Simulation summary

tetragonal Cu4CdZnSn2S8 (P-42m), electron carriers | r2SCAN with spin–orbit coupling (remark: The undoped crystal's own electrons and holes change the coefficient by 10 μV/K or more up to 10¹⁸ per cm³ at 600 K and up to 10¹⁹ at 900 K, and the second set's often at heavier doping and lower temperature too. Those values hang on the gap, and on giving electrons and holes the same relaxation time. r2SCAN usually makes a gap too narrow. HSE06 gives these bands a gap of 1.13 eV) | highest power factor over relaxation time (300 K): 1.8 ×10¹⁰ W/(m K² s) | highest power factor over relaxation time (600 K): 7.5 ×10¹⁰ W/(m K² s) | highest power factor over relaxation time (900 K): 16 ×10¹⁰ W/(m K² s)
Sc2Rh5GeB2 (P4/mbm), electrons | HSE06 with spin–orbit coupling | highest power factor over relaxation time (300 K): 2.6 ×10¹⁰ W/(m K² s) | highest power factor over relaxation time (600 K): 8.9 ×10¹⁰ W/(m K² s) | highest power factor over relaxation time (900 K): 17 ×10¹⁰ W/(m K² s)